Simulation summary

Formula	Case	Functional	Remark	Result
an O vacancy with added NH near the interface of orthorhombic HfO2(100) on amorphous SiO2	0.3 Å into the orthorhombic HfO2 from interface 1	DFT (r2SCAN)	one site in one model; the passivant doesn't stay bonded at the defect; includes a wider rearrangement of the stack; its depth differs with its charge; the same calculation in HSE06 missed its lab check	transition level above valence band of orthorhombic HfO2 (+4/+3) 0.35 eV; transition level above valence band of orthorhombic HfO2 (+3/0) 0.93 eV
H_i near the o-HfO₂(100)/a-Al₂O₃ interface	3.5 Å from interface 1 in a-Al₂O₃, bonded to 1 O for q = +1 and to 2 Al for q = -1	HISS	one site in one model; a metastable level in HSE06; its depth differs with its charge; the same calculation in HSE06 missed its lab check	transition level above valence band of orthorhombic HfO2 (+1/0) 6.49 eV